Calculated properties

Crystal  Symmetry  Method  Result
Ca$_{3}$Ga$_{2}$Ir  Pnma  r²SCAN  Ir–Ga nearest-neighbor distance 2.47 Å; Ca–Ir nearest-neighbor distance 2.99 Å
YTa2Al4  I4/mmm  r²SCAN  Al–Al nearest-neighbor distance 2.66 Å; Ta–Ta nearest-neighbor distance 2.73 Å; Y–Al nearest-neighbor distance 2.97 Å
Nb$_{2}$P$_{2}$V$_{3}$  C2/m  r²SCAN  V–P nearest-neighbor distance 2.36 Å; Nb–P nearest-neighbor distance 2.56 Å
Ir$_{4}$Mo$_{5}$Rh  P4/mmm  r²SCAN  Mo–Ir nearest-neighbor distance 2.74 Å; Ir–Ir nearest-neighbor distance 2.75 Å; Mo–Mo nearest-neighbor distance 2.75 Å; Rh–Rh nearest-neighbor distance 2.75 Å
AgBaZn$_{2}$  R3m  r²SCAN  Zn–Zn nearest-neighbor distance 2.63 Å; Ag–Zn nearest-neighbor distance 2.66 Å; Ba–Ag nearest-neighbor distance 3.34 Å
Fe$_{3}$Ir  Immm  r²SCAN  Fe–Fe nearest-neighbor distance 2.52 Å; Fe–Ir nearest-neighbor distance 2.55 Å
Ca2Cu4GaSi3  P4mm  r²SCAN  Cu–Si nearest-neighbor distance 2.36 Å; Cu–Ga nearest-neighbor distance 2.45 Å; Ca–Si nearest-neighbor distance 3.11 Å
K3CeCl6  R-3, no. 148  r2SCAN+U  Ce–Cl nearest-neighbor distance 2.77 Å; K–Cl nearest-neighbor distance 3.11 Å